a Pd13Sn2(1 0 0) slab (P-1) (9.0 Å thick film) was studied in HSEsol, where its calculated band gap equals 0.00 eV.